DFT results

## Ti3MoMn4 (Im-3m)
r²SCAN results
modulus of rigidity: 73 GPa
Young's modulus (Y): 193 GPa